We ran r²SCAN+rVV10 on the N1 V2 Zn1 (10-10) surface (P6_3/mmc) (12.4 Å thick) and found that its work function Φ is 4.2 eV.
We ran r²SCAN+SOC on As1 Cd1 In1 S1 (R3m) and found that its calculated minimum direct energy gap is 0.409 eV.
We ran LAK on a neutral Mg vacancy defect (site 3 of 4) in Cu1 Mg7 O8 (P4/mmm) (periodic cell with 32 atoms) (remark: doubtful: a missing or small moment may come from starting with too little spin, or none) and found that its density of states within about 0.4 eV of the Fermi energy is 0.185 states/eV per atom.
We ran r²SCAN on Mo1 Nb2 (I4/mmm) and found that its V/N is 17 A^3/atom.
We ran r²SCAN on the F6 Ga1 In1 Mn1 (11-20) surface (P312) (5.4 Å thick) and found that its ionisation energy is 5.8 eV.
When a sheet of WMoSeTe3 is calculated with HSE06 (remark: doubtful), the E_vac − E_CBM is 3.8 eV.
We ran r²SCAN+SOC on As incorporated on the Bi sublattice in Au1 Bi1 In1 (C2/m) (on 1 of 8 sublattice sites) (remark: doubtful: it includes the strain energy of another functional's geometry) and found that its substitution energy E_sub is 0.4 eV.
When Ca substituting for Y (next to 6 Ag and 4 Au) in Y2AuAg3 (P4mm) (1 in 8) is calculated with r²SCAN, the density of states within about 0.4 eV of the Fermi energy is 0.355 states/eV per atom.
When In incorporated on the Cd sublattice (next to 1 S and 3 Te) in Cd3 S2 Te1 (P6_3mc) (on 1 of 18 sublattice sites) is calculated with HSE06, the calculated widest gap in the density of states around EF is 0.440 eV and the calculated E_gap (HOMO-LUMO) is 0.000 eV.
We ran mBEEF on a neutral Ti vacancy (site 2 of 2) in Ti2Se3 (P21/m) (30-atom cell) and found that its density of states within about 0.4 eV of the Fermi energy is 0.550 states/eV per atom.
When Al1 Co3 Ga2 Mn3 Ta3 (Imm2) is calculated with HSE06, the calculated electronic band gap is 1.2 eV.
When Al7 Co2 Ga1 Ir4 Rh2 (R-3m) (widely separated impurity pair) is calculated with HISS (remark: doubtful), the density of states within about 0.4 eV of the Fermi energy is 0.249 states/eV per atom.
We ran r²SCAN on Bi incorporated on the Ru sublattice in K1 O6 Ru2 Sc1 (Imm2) (on 1 of 6 sublattice sites) and found that its substitution energy E_sub is 0.6 eV.
We ran r²SCAN+SOC on In1 Sc3 Zn2 (P4/mmm) and found that its density of states within about 0.2 eV of the Fermi energy is 0.660 states/eV per atom.
We ran r²SCAN on Cr1 O4 U1 (P2_1/c) and found that its magnetic moment is 0.7 μB per atom.
When Au substituting for Pt (site 1 of 2) in Pt4Cu3 (R3) (1 in 16) is calculated with vdW-DF2 (remark: doubtful: it includes the strain energy of another functional's geometry), the substitution energy E_sub is 0.3 eV.
We ran r²SCAN on the (010) surface of InGa3N2Sb2 (Cm) (3.8 Å film) and found that its E_surf is 0.2 J/m2.
We ran GAM on Sb4S2SeTe3 (Cm) (remark: doubtful) and found that its average ε∞ is 23.76 and its zero-frequency electronic refractive index (directional average) is 4.875.
We ran HSE06 on the Ni2 V1 Zn1 (110) surface (P4/mmm) (9.0 Å thick) and found that its calculated electronic band gap is 0.0 eV.
We ran r²SCAN on As substituting for Sb in Zr6IrSb2 (P-62m) (16.7% As) and found that its density of states within about 0.4 eV of the Fermi energy is 0.726 states/eV per atom.
When Mg1 Sb2 Zr1 (P-3m1) is calculated with r²SCAN, the ΔEf is -0.6 eV/atom.
When Cu substituting for Mn in Li2MnSiO4 (Pmn21) (1 in 4) is calculated with r²SCAN, the cell parameter a is 6.282 Å, the cell parameter along the b axis is 5.301 Å, the length of lattice vector c is 4.949 Å, the average nearest-neighbor distance at the 4-coordinate dopant site is 1.992 Å and the lattice volume change on a per-atom basis is -1.203 %.
When a neutral N vacancy defect (site 4 of 4) in C1 N4 V1 Zr4 (P1) (periodic cell with 30 atoms) is calculated with r²SCAN, the density of states within about 0.4 eV of the Fermi energy is 0.408 states/eV per atom.
When Cr incorporated on the Fe sublattice in Eu1 Fe4 Sb12 (Im-3) (on 1 of 8 sublattice sites) is calculated with PBEsol (remark: not the ground state), the highest spin magnetic moment among all atomic sites is 6.827 Bohr magnetons.
We ran r²SCAN on Te incorporated on the Se sublattice in a sheet of tantalum(IV) selenide (on 1 of 24 sublattice sites) and found that its work function Φ is 5.5 eV.
When V substituting for W (site 2 of 2) in WMoS3Se (P-6m2) (1 in 6) is calculated with r²SCAN+D3(BJ), the cell parameter a is 3.201 Å, the length of lattice vector c is 24.89 Å, the average nearest-neighbor distance at the 6-coordinate dopant site is 2.362 Å and the lattice volume change on a per-atom basis is -0.678 %.
When Mn incorporated on the Zr sublattice in monoclinic zirconium(IV) oxide (on 1 of 8 sublattice sites) is calculated with PBEsol, the substitution energy E_sub is 6.4 eV.
We ran r²SCAN+D3(BJ) on the Al1 O3 V1 (100) surface (P2_1/m) (14.7 Å thick) (remark: not the ground state) and found that its E_vac − E_CBM is 4.1 eV.
We ran MACE-MPA-0 (machine-learned potential) on La incorporated on the Sr sublattice in Ag4 Pd1 Sr1 (F-43m) (on 1 of 4 sublattice sites) and found that its substitution energy E_sub is -0.8 eV.
We ran PET-MAD-S 1.6 (machine-learned potential) on Zn incorporated on the Ge sublattice (5-fold site) in Al1 Cu4 Ge3 Y2 (C222) (on 1 of 9 sublattice sites) and found that its substitution energy E_sub is 1.0 eV.
When a neutral In vacancy defect in Au1 In2 Na3 (Fd-3m) (24-atom supercell, elemental reference states) is calculated with mBEEF (remark: doubtful: it includes the strain energy of another functional's geometry), the E_form is 1.0 eV.
When orthorhombic calcium metagermanate perovskite is calculated with HISS, the calculated minimum direct energy gap is 4.950 eV.